DFT results

Q: What does transition-state theory on optB88-vdW//r²SCAN+rVV10 give for the reaction [C6H5N]H* + InCp → [C6H5N]In* + CpH (InCp = (cyclopentadienyl)indium) at a full inhibitor layer of aniline (bound by aniline → C6H6N* + ½ H2; 4.5 per nm²), less one molecule per cell, on bare (100) face of TiN (cell footprint 1.78 nm², gas pressure set to 10 Pa) (remark: not checked against measurements; with estimated vibrations)?
A: The common logarithm of the rate coefficient for the reverse process (per second) at 250 °C is 5.1, the Arrhenius activation energy for product desorption into the gas phase at 250 °C is 0.71 eV, the log10 of the desorption rate constant of the gaseous product in s⁻¹ at 250 °C is 9.8 and the log10 of the reactive uptake coefficient at 250 °C is -12.3.